Rh2NiAl3 (#123) was studied in optB88-vdW, where its near-Fermi-level density of states (DOS, window half-width ≈ 0.2 eV) equals 0.432 states/eV per atom. V3Ni2 (#139) (uniaxially strained by -1% along [001]) was studied in HSE06, where its near-Fermi-level density of states (DOS, window half-width ≈ 0.2 eV) equals 0.624 states/eV per atom. Within GGA-PBEsol, LaPdGe2Si (#107) ((100) biaxial strain, ε = -2%) is found to have a near-Fermi-level density of states (DOS, window half-width ≈ 0.2 eV) of 0.277 states/eV per atom and a half-trace of the in-plane stress tensor (compression negative) of -3.284 GPa. Within HSE06+D3(BJ), Nb2S (P4/nmm) (+3% uniaxial strain along [110]) is found to have a near-Fermi-level density of states (DOS, window half-width ≈ 0.2 eV) of 0.492 states/eV per atom, a total energy per atom referenced to zero strain of 15.42 meV atom⁻¹ and a σ_uniaxial (tensile > 0) of 9.886 GPa. Within LDA, ScAl2Si2 (P-3m1) is found to have a near-Fermi-level density of states (DOS, window half-width ≈ 0.2 eV) of 0.370 states/eV per atom. Within GGA-PBEsol, ZrHfNbN3 (#156) is found to have a near-Fermi-level density of states (DOS, window half-width ≈ 0.2 eV) of 0.342 states/eV per atom. Within HISS, LaAg2Al2 (#139) is found to have a near-Fermi-level density of states (DOS, window half-width ≈ 0.2 eV) of 0.442 states/eV per atom. PtZnAg2 (P-6m2) was studied in r2SCAN+SOC, where its near-Fermi-level density of states (DOS, window half-width ≈ 0.2 eV) equals 0.352 states/eV per atom and its average band velocity magnitude at EF equals 8.395 10⁵ m/s. PdAuNiSn2 (#156) (+1% (10-10) biaxial strain, out-of-plane dimension fixed) was studied in HSE06, where its near-Fermi-level density of states (DOS, window half-width ≈ 0.2 eV) equals 0.275 states/eV per atom, its total energy per atom referenced to zero strain equals 3.020 meV atom⁻¹ and its half-trace of the in-plane stress tensor (compression negative) equals 2.525 GPa. Within r²SCAN, TaRh2Zn (#123) is found to have a near-Fermi-level density of states (DOS, window half-width ≈ 0.2 eV) of 0.724 states/eV per atom, an average band velocity magnitude at EF of 4.549 10⁵ m/s, a direction-averaged Drude plasma frequency of 5.766 eV, a Drude plasma frequency for light polarized in the basal plane of 5.380 eV, an unscreened plasma frequency along c of 6.470 eV and an orientation-averaged ρλ product of 8.355 10⁻¹⁶ Ω m². ZnPSe (#31) (at the lattice parameters of CoPSe) was studied in GGA-PBEsol, where its near-Fermi-level density of states (DOS, window half-width ≈ 0.2 eV) equals 0.318 states/eV per atom, its direction-averaged Drude plasma frequency equals 5.976 eV and its orientation-averaged ρλ product equals 11.35 10⁻¹⁶ Ω m². YNiB2 (#38) (uniaxially strained by +0.75% along [100]) was studied in GGA-PBEsol, where its near-Fermi-level density of states (DOS, window half-width ≈ 0.2 eV) equals 0.666 states/eV per atom, its average band velocity magnitude at EF equals 2.579 10⁵ m/s, its total energy per atom referenced to zero strain equals 0.376 meV atom⁻¹ and its σ_uniaxial (tensile > 0) equals 1.212 GPa. Within LDA+SOC, Ta2NbPt (#225) is found to have a near-Fermi-level density of states (DOS, window half-width ≈ 0.2 eV) of 1.005 states/eV per atom and an average band velocity magnitude at EF of 3.105 10⁵ m/s. LaPdSi (I41md) was studied in MS1, where its near-Fermi-level density of states (DOS, window half-width ≈ 0.2 eV) equals 0.584 states/eV per atom. RuGe (#191) was studied in r²SCAN, where its near-Fermi-level density of states (DOS, window half-width ≈ 0.2 eV) equals 1.074 states/eV per atom. ordered NiTe0.25S0.75 (#6) (+1.5% axial strain along [100] at fixed cross-section) was studied in LDA, where its near-Fermi-level density of states (DOS, window half-width ≈ 0.2 eV) equals 0.740 states/eV per atom.